DFT results

Within PBE0-D3(BJ), the gas-phase reaction ReO3Me → ReO2Me + O is found to have an interatomic distance from rhenium to the oxygen atom of the leaving ligand in the reactant of 1.690 Å, a total Wiberg-Mayer bond index to the leaving ligand of 1.61, an inverse compliance constant of the breaking bond of 923 N/m, a q_Bader(leaving ligand) in the reactant of -0.83 e and an electronic dissociation energy to unrelaxed fragments of 687 kJ/mol.